Computed values

When the reaction O-AlCl2* + N2H4 → O-AlCl(NHNH2)* + HCl (co-reactant's ligand exchange; following O-H* + AlCl3 → O-AlCl2* + HCl; the grafted Al is bonded to one O and one OH of the surface) on α-cristobalite SiO₂(101) with a single-silanol surface concentration of 4.9 × 10¹⁴ cm⁻² (1.63 nm² cell) is calculated with HSE06-D3(BJ)//r²SCAN+rVV10 with a ωB97M-V cluster correction (remark: r2SCAN+rVV10 missed its lab check on barriers; the products lie above the transition state; the saddle covers only part of the step), the energy barrier relative to the adsorbed reactants is 1.50 eV, the ETS relative to the separated reactants is 0.30 eV and the effective barrier with desorption included (largest climb from any state to a later one along the reaction path) is 1.85 eV.
We ran HSE06-D3(BJ)//r²SCAN+rVV10 on the etch step (*N)3SiF + HF(g) → (*N)2SiF2 + *NH (HF breaking the Si-N back bond, with a neighbouring group of the surface as the proton's relay) on amorphous Si3N4 with 4.3 NH2 and 4.3 NH per nm² (at the Si that starts bonded to F at 1.61, N at 1.74, N at 1.74 and N at 1.75 Å, whose 1.74 Å bond breaks, 1.16 nm² cell) (remark: r2SCAN+rVV10 missed its lab check on barriers; a higher saddle may lie on the way; a proton is already shared or passed in the adsorbed state; its edge-sharing tetrahedra may be unusually reactive; one patch of a glass that a learned potential made; one site of one small amorphous model; the saddle covers only a later part of the step; the surface is metastable, as it has a lower form) and found that its activation barrier relative to the adsorbed reactants is 1.99 eV.
When the etch step (*Ge)2(*GeH)Ge(NH2) + HCl(g) → (*Ge)2GeCl(NH2) + *GeH2 (HCl breaking the Ge-Ge dimer bond) on (2×1) Ge(100) with one hydrogen atom chemisorbed on each atom of the surface dimers (1.28 nm² cell) is calculated with HSE06-D3(BJ)//r²SCAN+rVV10 (remark: r2SCAN+rVV10 missed its lab check on barriers; a higher saddle may lie on the way; a proton is already shared or passed in the adsorbed state), the activation barrier relative to the adsorbed reactants is 1.90 eV.